| compound | method | energy relative to the initial configuration [eV] |
|---|---|---|
| Si: silicon with 2 Si added, structure 945002 | PBEsol | -0.25 |
| HfO2: polar orthorhombic HfO2 with 3 Si and 1 H added, and 3 Hf removed, in charge state −1, structure 3ddeb6 | PBEsol | -0.07 |
| GaN: GaN with 1 C, 1 Mg and 1 H added, and 2 Ga removed, in charge state +1, structure 8d2c77 | DFT-r2SCAN | -2.47 |